Computed values

crystal  case  functional  remark  initial-state Bader charge of Si (no core hole) [e]  Bader charge of Si with the core hole (hole charge included) [e]
dehydrated a-SiO2 surface carrying free OH groups (1.4 per nm²) alongside strained, exposed Si atoms  surface Si atom (bonded to 4 O, and to O of the adsorbate; 1.5 Å below the adsorbate-free surface's top heavy atom) beside intact adsorbed acetic acid, surface coverage 0.69 nm⁻²  r2SCAN on r2SCAN+rVV10 geometries  one small patch, and a learned potential made the glass; the surface is metastable, as it has a lower form; at best metastable, as a reacted form is lower  3.22  3.32